DFT results

orthorhombic MnNi5Cu6 (Immm) (at 6 GPa) was studied in r2SCAN+rVV10, where its electronic DOS in a window of about ±0.4 eV centered on the Fermi energy equals 0.828 states/eV per atom, its spin polarisation near the Fermi level equals -41.87 % and its highest spin magnetic moment among all atomic sites equals 3.786 μ_B.